Q: What does r²SCAN+rVV10 give for C8H14ClGaN6S2 (space group P-1)?
A: The theoretical lowest direct bandgap is 1.66 eV.

Task: estimate the HSE result for triclinic Li2PbPaCl8 (space group P-1, #2).
Answer: theoretical lowest direct bandgap 3.31 eV

Q: What does HSE give for orthorhombic Cs2NaGdSb2 (space group Ibam, #72)?
A: The theoretical lowest direct bandgap is 1.74 eV and the theoretical E_gap with SO coupling is 1.69 eV.

Q: What does HSE give for Na3Ce2NpTe6 (space group C2/m)?
A: The theoretical lowest direct bandgap is 1.95 eV.

Task: estimate the HSE result for orthorhombic K2ReN3 (space group Cmcm, #63).
Answer: theoretical lowest direct bandgap 1.52 eV, theoretical E_gap with SO coupling 1.39 eV and theoretical minimum direct band gap with spin-orbit coupling 1.49 eV

Q: What does HSE give for orthorhombic CsZnAlF6 (space group Imma, #74)?
A: The theoretical lowest direct bandgap is 7.56 eV and the theoretical E_gap with SO coupling is 7.55 eV.

Q: What does HSE give for orthorhombic CuZnRuO4 (space group Imma, #74)?
A: The theoretical lowest direct bandgap is 1.36 eV.

Task: estimate the HSE result for orthorhombic CuHPO3·2H2O (space group P212121, #19).
Answer: theoretical lowest direct bandgap 4.39 eV